Computed values

Formula & Symmetry & System & Method & Remark & Result \\
\hline
monoclinic ZrO2 & P21/c & Sc-for-Zr substitution adjacent to a F-for-O substitution, minimum-energy configuration at every charge state & DFT-HSE06 & the supercell may bias an open shell's anisotropy; not checked against measurements & change in formation energy at a hydrostatic volume change of -1.5% (charge +1, Fermi level at the valence band top) -1 meV; change in formation energy at a hydrostatic volume change of +1.5% (charge +1, Fermi level at the valence band top) -15 meV; change in formation energy at -2% biaxial strain in the (001) plane (charge +1, Fermi level at the valence band top) -71 meV; change in formation energy at +2% biaxial strain in the (001) plane (charge +1, Fermi level at the valence band top) -22 meV; change in formation energy at -1% strain under uniaxial stress along [100] (charge +1, Fermi level at the valence band top) -8 meV; change in formation energy at +1% strain under uniaxial stress along [100] (charge +1, Fermi level at the valence band top) -2 meV \\
4H-SiC & P63mc & Ga-for-Si substitution adjacent to a F-for-C substitution, minimum-energy configuration at every charge state & DFT-HSE06 & not checked against measurements & change in formation energy at a hydrostatic volume change of -1.5% (charge +2, Fermi level at the valence band top) 161 meV; change in formation energy at a hydrostatic volume change of +1.5% (charge +2, Fermi level at the valence band top) -160 meV; change in formation energy at -2% biaxial strain in the (001) plane (charge +2, Fermi level at the valence band top) 479 meV; change in formation energy at +2% biaxial strain in the (001) plane (charge +2, Fermi level at the valence band top) -216 meV; change in formation energy at -1% strain under uniaxial stress along [100] in the most favourable orientation (charge +2, Fermi level at the valence band top) 195 meV; change in formation energy at +1% strain under uniaxial stress along [100] in the most favourable orientation (charge +2, Fermi level at the valence band top) -1 meV \\